We ran r²SCAN on the fcc Ir(111) / Ir2Si-terminated MnP-type IrSi(101) junction (stacking listed from the bottom, 12:3 coincidence supercell, up to 1.8% strain, close-packed rows aligned) (remark: an idealized interface) and found that its net charge per unit area of the bottom Ir from Bader analysis is -1.6 e/nm² and its areal net Bader charge of the upper IrSi is 1.6 e/nm².